DFT results

Q: What does r2SCAN with HSE06 band edges give for O_i in Ti2Ba3O7 (space group Fmm2, orthorhombic) (in the growth that favours it most) (remark: further charges may be stable)?
A: The formation energy at the VBM for charge state +1 is 0.92 eV.

Task: estimate the r2SCAN with HSE06 band edges result for W_Ta in TaMg2N3 (space group C2/m, monoclinic) (in the growth that favours it most) (remark: further charges may be stable).
Answer: formation energy at the VBM for charge state +1 -0.74 eV and formation energy at the VBM for charge state 0 1.14 eV